When AlH3(N(CH3)3) adsorbed on Al-terminated Al3Ta(110) precovered with 7.2 CH3 per nm² (slab cell with a surface area of 1.4 nm²) is calculated with rev-vdW-DF2 (remark: an adsorbed state may be short-lived; the layer has a lower arrangement that the search missed), the longest Al-H bond length within the adsorbate is 1.77 Å.